At the r2SCAN+rVV10 on rev-vdW-DF2 geometries level, an ordered monolayer of the sulfonic acid C18H38O3S (R-SO3H → RSO3* + H*, R = octadecyl, H* on a surface anion) on bare MgO(100) (3.25 molecules per nm², 2 per cell) (remark: this kind of calculation missed its lab check; such changes were mostly too negative) shows a Φ$_{coated}$ − Φ$_{uncoated}$ (step in E$_{vac}$ at zero band bending) of 1.10 eV.
At the harmonic transition-state theory on rev-vdW-DF2 level, CH$_{3}$N(ads) → CH$_{3}$(ads) + N(ads) on Al-terminated NiAl(100) (remark: this method missed its lab check on barriers) shows a log10 of the forward rate coefficient in s⁻¹ at 200 °C of -2.7, a log10 of the forward rate coefficient in s⁻¹ at 300 °C of 0.3, a log10 of the forward rate coefficient in s⁻¹ at 400 °C of 2.4 and a log10 k$_{b}$ (s⁻¹ per site, unit coverages) at 300 °C of -9.5.
According to LAK on r2SCAN geometries, an In atom (bonded to 5 O; 3.43 Å from the defect) at an O vacancy holding one H (charge +1; as H on metal; the missing O was bonded to 3 In; nearest metals In at 2.0 Å, In at 2.3 Å, In at 3.4 Å, In at 3.6 Å and In at 3.8 Å) in indium zinc oxide (amorphous, 2 In per 1 Zn) (remark: such values missed their lab check, which had only other elements; a learned potential made the glass) has a C_Q(¹¹⁵In) of 116 MHz.
At the PBEsol on rescaled r2SCAN geometries level, F$_{i}$ in WSi$_{2}$ (tungsten silicide) (I4/mmm) (P_HF = P_H$_{2}$ = 1 bar, solid solution only, compounds not considered) (remark: not checked against measurements) shows a log10 of the fluorine solubility (atoms per host atom) at 100 °C of -81.1, a log10 of the fluorine solubility (atoms per host atom) at 400 °C of -46.9 and a log10 of the fluorine solubility (atoms per host atom) at 800 °C of -30.9.
At the r2SCAN+rVV10 level, the band of the Si-O stretch of OH bonded to Ru and Si (one mode per cell) at the reacting site after the step O-Ru(C5H5)* + H2O → O-Ru(OH)* + CpH (earlier: RuCp2 binds at O-H and loses Cp as CpH) on Q³ α-cristobalite SiO$_{2}$(101) surface (4.9 SiOH nm⁻²) (cell covering 1.6 square nanometres) (remark: the product may have lower forms) shows an average interatomic distance in the bonds that stretch of 1.668 Å and a bond-projected interatomic force constant in Cartesian coordinates of 20.8 eV/Å².
According to LAK ΔSCF on r2SCAN geometries, an In atom (neighbours O at 2.01, 2.09, 2.09 and 2.11 Å; nearest metal In at 3.11 Å; 2.25 Å from the defect) at an O vacancy (charge +2; the missing O was bonded to 2 In and 2 Zn; nearest metals Zn at 2.1 Å, In at 2.3 Å, In at 2.3 Å, Zn at 2.4 Å and Zn at 3.5 Å) in amorphous 2:1:3 indium-gallium-zinc oxide (remark: not checked against measurements; a learned potential made the glass; without the cell's charged background, about 0.2 eV higher per unit of positive charge) has an In 3d core-level binding energy shift relative to the In average in the defect-free film of 0.51 eV.
At the BEEF-vdW on rev-vdW-DF2 geometries level, an ordered monolayer of the alkene C9H10 (Si-H* + R-CH=CH2 → Si-CH2CH2R*, R = benzyl) on Si(100)-(2×1), with one H on each dimer atom (3.38 molecules per nm², 2 per cell) (remark: not checked against measurements) shows a per-molecule reaction energy ΔE$_{r}$ (from the uncoated surface and gaseous reactant, ΔE$_{r}$ < 0 favorable) of -1.60 eV.
According to r2SCAN+rVV10, the reaction Ge2H5* → GeH2* + GeH3* (decomposition of an adsorbed fragment; the group's GeH3 moves to a surface Ge atom that is three or more bonds from its site, and its Ge atom bonds to a surface Ge atom that is bonded to its site) at the two atoms of one dimer (Ge-Ge2H5 and Ge-H) on Ge-terminated Si(001)-(2×1), clean apart from the reaction site, with Ge as the top atomic layer (cell cross-section 2.36 nm² parallel to the surface) (remark: not checked against measurements; the reference surface relaxed to a lower form) has a reaction energy for forming the product at the most favourable site found of -0.40 eV.
At the BEEF-vdW + harmonic transition-state theory on rescaled rev-vdW-DF2 geometries and vibrations level, inward diffusion of N at the Si-terminated ZrSi2(021) surface (axes c < a < b, the most weakly bound atom of an adsorbed layer of 9.8 N atoms/nm² (6 per cell), with the others left on the surface, from its most stable site on the surface to that up to 2.58 Å deep) (remark: not checked against measurements; the layer reconstructs the surface, and other reconstructions may be lower) shows a log₁₀ k (T = 200 °C, k in s⁻¹) of 7.6, a log₁₀ k (T = 300 °C, k in s⁻¹) of 8.6 and a log₁₀ k (T = 400 °C, k in s⁻¹) of 9.2.
According to r2SCAN+rVV10, a surface Zn atom (bonded to 3 O, and to O of the adsorbate; 1.2 Å below the adsorbate-free surface's top heavy atom) beside the adsorbed product of the step O-H* + Ti(OiPr)4 → O-Ti(OiPr)3* + iPrOH on hydroxylated wurtzite ZnO(0001), with 5.6 bridging OH per nm² (coverage 0.92 per nm²) (remark: the slab has an unscreened polarization field; the product may have lower forms) has a length of the shortest zinc–oxygen bond of 1.95 Å, a d$_{max}$(Zn–O) of 2.01 Å and a Zn(surface)-O(adsorbate) bond distance of 1.98 Å.
According to r2SCAN with a full core hole, an O atom (neighbours Ga at 1.87 Å (which has 4 O), Ga at 1.88 Å (4 O), Ga at 1.91 Å (4 O)) in indium gallium oxide (amorphous, 1 In per 2 Ga) (undefected host, quenched structure no. 5, broadening width 1 eV, energies corrected to reproduce the experimental peak in ZnO) (remark: such values missed their lab check; a learned potential made the glass) has an O K-edge absorption onset at a cross section of 0.25 Mb of 533.14 eV, an O K-edge XAS intensity-weighted average energy (IWAE, 528–548 eV) of 538.62 eV, an E$_{peak}$ (O K-edge XAS, peak 1 of 2) of 534.6 eV and an O K-edge XAS peak position (peak 2 of 2) of 537.7 eV.
At the rev-vdW-DF2 level, the band of the W-C stretch of C bonded to O, two Ru and W (mixed with the W-C stretch of C bonded to O and W; one mode per cell) at the reacting site after the step W(CO)5* → W(CO)4* + CO* (earlier: W(CO)6 dissociates at its bond to CO) on bare Ru(0001) (1.0 nm² cell) (remark: not checked against measurements; the product may have lower forms) shows an IR intensity per cell with the field normal to the surface of 1.6 km/mol.
At the r2SCAN on HSE06 geometries level, the La$_{Hf}$-Y$_{Hf}$ associate in HfZrO$_{4}$ (hafnium zirconium oxide) (Pc) (polar orthorhombic phase, Hf and Zr in alternate (001) planes, charge -1, spin 1/2, about C1 symmetry, nucleus: Zr with 7 O at 2.04 to 2.30 Å, 4.04 Å from the atom with the most spin) (remark: this charge is never the stable one; the isotropic part lacks core polarization; in a test radical the isotropic part was over 25% off the all-electron value) shows a Zr-91 spin-dipolar hyperfine constant A$_{dip}$ (A∥ = A$_{iso}$ + 2A_dip) of -5.60 MHz.
At the r2SCAN meta-GGA level, cubic BN (F-43m) with Mg on 3.12% of the B sites (2.7×10²¹ cm⁻³) (periodic array of neutral dopants, at the undoped r2SCAN lattice, no spin-orbit coupling) (remark: not checked against measurements; its carriers are neither clearly free nor bound) shows a supercell magnetic moment per dopant atom of 0.93 Bohr magnetons, a Mg magnetic moment of 0.03 Bohr magnetons and a contribution of Mg's neighbours to the magnetic moment of 0.35 Bohr magnetons.
According to r2SCAN meta-GGA, an atom of phosphorus replacing scandium at the coincidence interface joining the (111) face of Al$_{3}$Sc to the (0001) face of ruthenium (interfacial solute density of one atom per 0.87 nm², 3:13 surface cells in coincidence at 16.1°, ruthenium layer strained by 2.7% and 2.7%) (remark: not checked against measurements; an idealized interface, with no sites tried inside the Ru; the conductor would break within itself first) has a free-surface segregation energy from a substitutional site in bulk Al$_{3}$Sc (negative if bound), solute on the Al$_{3}$Sc fracture surface of -1.15 eV.
At the LAK on r2SCAN geometries level, an In atom (bonded to 5 O; 3.90 Å from the defect) at an O vacancy holding two H (charge +2; as one H on metal and a hydroxyl; the missing O was bonded to 2 In and 1 Zn; nearest metals Zn at 1.9 Å, In at 2.0 Å, In at 2.0 Å, In at 3.2 Å and Zn at 3.9 Å) in amorphous In-Zn oxide (In:Zn = 1:2) (remark: such values missed their lab check, which had only other elements; a learned potential made the glass) shows a C_Q(¹¹⁵In) of 142 MHz.
At the r2SCAN meta-GGA level, an O atom (bonded to 3 Ga; 4.00 Å from the defect) at interstitial H (charge +1; as a hydroxyl; nearest metals Zn at 2.3 Å, Zn at 2.4 Å, Zn at 2.4 Å, Zn at 2.6 Å and Ga at 3.6 Å) in gallium zinc oxide (amorphous, 1 Ga per 1 Zn) (remark: such values missed their lab check; a learned potential made the glass) shows a ¹⁷O QCC (C_Q) of 4.83 MHz and an EFG asymmetry parameter η of 0.38.
At the RPBE on rescaled r2SCAN geometries level, the bound vacancy–carbon pair in Ta (P4$_{2}$/mnm) (the lowest of the inequivalent Ta sites, C next to 7 Ta, host Ta displaced off the lattice sites, including the vacancy's formation, C taken from diamond) (remark: not checked against measurements) shows a solution energy E$_{sol}$ excluding zero-point energy of 1.87 eV.
At the HSE06 at r2SCAN's lattice level, the C$_{Al}$-Ca$_{Al}$ associate in α-Al$_{2}$O$_{3}$ (R$\bar{3}$c) (charge -3, C1 symmetry, local vibrational mode: the only one found about its light atoms) (remark: its lab check passed, but had no case like this) shows a harmonic frequency ω of 1108 1/cm.
At the r2SCAN+rVV10 level, a substrate-free cubic CeO$_{2}$ film (Fm-3m fluorite phase, (100) orientation, 4 cation layers) (nothing adsorbed on either face) (remark: not checked against measurements; the k-mesh can miss a band edge) shows a mean ionization potential (IP) of the top and bottom surfaces of 7.12 eV, an EA (average of both surfaces) of 5.24 eV and a calculated energy band gap (counting any surface states) of 1.9 eV.
According to r2SCAN+rVV10, the reaction Cu(acnac)* → Cu vacancy + Cu(acnac)(g) (acnac = 4-iminopent-2-en-2-olate) at a top Cu atom (originally bonded to 3 Cl) on CuCl (110) surface (simulation cell with a 1.60 nm² cross-section parallel to the surface) (remark: not checked against measurements; the whole slab distorted, so it may not be the real surface) has a desorption energy of the volatile etch product of 2.65 eV.
According to r2SCAN+rVV10, perovskite CaTiO$_{3}$:Zn,Ta (1 Zn_Ti + 2 Ta_Ti per 8 f.u.) (most stable configuration found, fully relaxed cell, P1 symmetry) (remark: not checked against measurements) has a calculated energy band gap of 2.0 eV.
At the r2SCAN meta-GGA level, an O atom (bonded to 3 Ga; to 3 Ga and 1 Zn without the defect; 2.04 Å from the defect) at interstitial H (charge +1; as a hydroxyl; nearest metals Ga at 2.3 Å, Zn at 2.5 Å, Zn at 2.5 Å, Ga at 2.9 Å and Ga at 3.1 Å) in amorphous Ga-Zn oxide (Ga:Zn = 2:1) (remark: not checked against measurements; a learned potential made the glass; without the cell's charged background, about 0.2 eV higher per unit of positive charge; with the core hole its sign may differ) shows an initial-state O 1s core-level binding energy shift relative to the O average in the defect-free film of -0.17 eV and a ΔE$_{B}$(O 1s, initial state) with respect to the same site in the defect-free cell of 0.33 eV.
At the rev-vdW-DF2 level, the sublimation Ag3(C5ClF6N2)3(s) → Ag3(C5ClF6N2)3(g) (C5ClF6N2 has SMILES FC(F)(F)c1n[n-]c(C(F)(F)F)c1Cl) (molecular crystal, space group Pbca, 8 formula units per primitive cell, an ordered model of a disordered crystal) (remark: this method missed its lab check on differences between like compounds; this functional's sublimation energies depend on the pseudopotentials) shows an electronic energy change on sublimation (no vibrational terms) of 186.9 kJ/mol, an enthalpy of sublimation at 298 K, estimated as the static sublimation energy minus 2RT of 182.0 kJ/mol, an energy required to separate the crystal into isolated molecules frozen at their crystal geometry of 195.5 kJ/mol and a ΔE$_{relax}$ (isolated molecule, crystal geometry → optimized geometry) of -8.6 kJ/mol.
At the HSE06 hybrid DFT level, the S$_{O}$-V$_{O}$ associate in monoclinic HfO$_{2}$ (P2$_{1}$/c) (charge -1, spin 1/2, on the O site with 3 Hf at a mean 2.08 Å and the O site with 3 Hf at a mean 2.08 Å, about C1 symmetry, nucleus: Hf with 7 O at 2.05 to 2.24 Å, 3.38 Å from the atom with the most spin) (remark: this charge is never the stable one) shows an atomic spin population (Voronoi partitioning) of 0.015 electrons, a PAW-sphere s spin population of the atom of 0.001 electrons and an integrated d spin density inside the atomic PAW sphere of 0.015 electrons.
At the DD-PBE0 on HSE06 geometries level, the C$_{B}$-H$_{i}$ associate in c-BN (charge -1, spin 1/2, about Cs symmetry, nucleus: B with 4 N at 1.49 to 1.59 Å, 2.38 Å from the atom with the most spin) (remark: this charge is never the stable one) shows an a$_{iso}$(¹¹B) of 5.33 MHz, a ¹¹B anisotropic hyperfine constant b (A∥ = a + 2b) of 1.89 MHz, a C$_{Q}$(¹¹B) of -0.95 MHz and an atomic spin population (Voronoi partitioning) of 0.004 electrons.
According to DFT (PBEsol), layered hexagonal (held flat) AlN with Li on 12.5% of the cation sites and P on 12.5% of the cation sites (stress-free, one quasi-random Al36Li6P6N48 cell) (remark: not checked against measurements) has a total energy relative to the wurtzite structure of 128.5 meV per formula unit.
At the RPBE//rev-vdW-DF2 level, the elementary step Rh(CH$_{2}$CHCH$_{2}$)(CO)$_{2}$* → Rh(CO)$_{2}$* + CH$_{2}$CHCH$_{2}$* on the Al/Rh termination of RhAl(110) in the presence of 15.8 preadsorbed Rh atoms/nm² (1.01 nm² of surface per periodic cell) (remark: it may split as it lands; the saddle is mainly another motion than the bond's breaking) shows an intrinsic activation energy of the surface step, from the adsorbed reactant of 1.61 eV.
According to RPBE, an ordered alloy with Se substituting for 1 of 16 W atoms in W (Im$\bar{3}$m) (charge-neutral W$_{15}$Se cell with Pm-3m symmetry, uniaxial tensile loading along [100], all other stress components relaxed to zero) has a true stress σ at a tensile strain of 14% of 22.9 GPa, a true stress σ at a tensile strain of 15% of 22.8 GPa, a true stress σ at a tensile strain of 16.2% of 22.1 GPa and a true stress σ at a tensile strain of 17.5% of 20.8 GPa.
At the HSE06 on r2SCAN geometries level, an O atom (bonded to 1 In and 2 Ga; 3.30 Å from the defect) at an O vacancy holding one H (charge +1; as H on metal; the missing O was bonded to 1 In and 2 Ga; nearest metals Ga at 1.7 Å, In at 2.7 Å, Ga at 2.9 Å, Ga at 3.0 Å and Zn at 3.1 Å) in amorphous 1:2:1 indium-gallium-zinc oxide (remark: such values missed their lab check; a learned potential made the glass) shows a ¹⁷O QCC (C_Q) of 4.63 MHz.
According to r2SCAN meta-GGA, a vacancy on the Ga site near the interface of Al$_{2}$SiO$_{5}$ and GaN (0001) (interface 2: N-polar GaN(000$\bar{1}$) against Al$_{2}$SiO$_{5}$, site 4.1 Å into GaN with 4 N neighbours) (remark: one site in one model; one charge is only metastable; the defect moves or rebonds away from this site; includes a wider rearrangement of the stack; not converged with the cell's size; an unsure charge correction; the same calculation in HSE06 missed its lab check) has an ε(+4/+3) − E$_{VBM}$, GaN of -0.05 eV.
According to ωB97M-V/SMD//B3LYP-D4, the Ge–H cleavage reaction of GeH$_{3}$-H with NH$_{2}$O⁻ in water (reactants plus 3 explicit H2O, etchant conc. 1 M, direct non-adduct route) (remark: this method missed its lab check) has a Gibbs free energy of the reactant complex relative to the separated reactants at 25 °C of 23.0 kJ/mol, a Gibbs energy with respect to the infinitely separated reactants of the intermediate with the bond cleaved and a new group attached to the centre at 25 °C of 113.1 kJ/mol, a Gibbs energy ΔG of transition state 2 (transfer of hydrogen) relative to the infinitely separated reactants at 25 °C of 117.0 kJ/mol and a Gibbs free energy of the product complex relative to the separated reactants at 25 °C of 15.0 kJ/mol.